crystal	symmetry	system	method	volume per atom [Å³ per atom]
lead iron tantalate (Pb2FeTaO6)	Pmm2, no. 25	under 1.5 GPa pressure	PBE	13